Calculations on chalcopyrite-type zinc tin antimonide (+0.8% uniaxial strain along [110]) with HISS yield an average volume per atom of 31.2 Å³ per atom.

With HSE06, we obtain for rhombohedral Hg2Zn5S4Se3 (space group R3m, #160) a calculated bandgap energy of 0.86 eV.

Calculations on tetragonal SnSiAs2 (space group I-42d, #122) with LAK yield a mean density of states in a window of roughly ±0.2 eV centred on EF of 0.077 states/eV per atom.

Calculations on rhombohedral ruthenium titanium niobium nitride (RuTi2NbN4) (space group R3m, #160) with r²SCAN yield an average volume per atom of 10.0 Å³ per atom.

Calculations on hexagonal Pd-Ga compound Pd2Ga3 (space group P6_3/mmc, #194) (on the lattice of Pd2Sn3) with PBEsol (remark: doubtful) yield a mean density of states in a window of roughly ±0.2 eV centred on EF of 0.486 states/eV per atom.

With PBEsol, we obtain for trigonal Cd5HgSSe5 (space group P3m1, #156) (remark: doubtful: the gap is so narrow that the bands may be inverted) a me* of 0.03 mₑ.

With RPA@r2SCAN, we obtain for trigonal Ta2NbSiC4 (space group P3m1, #156) a formation energy per atom of 0.03 eV atom⁻¹.

With HSE06, we obtain for cubic In2Ga2PAs3 (space group F-43m, #216) a calculated bandgap energy of 0.74 eV.

Calculations on AgI3 (space group R-3m) with r²SCAN yield a c11 of 23.90 GPa, a c12 of 13.34 GPa, a c13 of 20.21 GPa, a c33 of 92.99 GPa and a c44 of -3.08 GPa.

With PBEsol, we obtain for CsV2S2O (space group P4/mmm) a bulk elastic modulus of 65 GPa.

Calculations on hexagonal Ti-In-Sn compound Ti4InSn (space group P-6m2, #187) with SevenNet-0 (machine-learned potential) yield a Hill shear modulus of 20.83 GPa, an E_Hill of 58.95 GPa, a c11 of 155.5 GPa, a c12 of 114.6 GPa, a c13 of 83.79 GPa and a c33 of 170.5 GPa.

Calculations on tetragonal Ni-Cu-Zn compound NiCu6Zn (space group P4/mmm, #123) (-1.5% biaxial strain in the (001) plane) with BLYP yield a mean density of states in a window of roughly ±0.2 eV centred on EF of 0.357 states/eV per atom.